First-principles data

Q: What does MACE-MPA-0+D3(BJ) (machine-learned potential) give for Ga₂AlN₃ (space group P3m1, #156) (+1.5% biaxial strain in the (0001) plane)?
A: The atomic volume is 11.3 Å3/atom.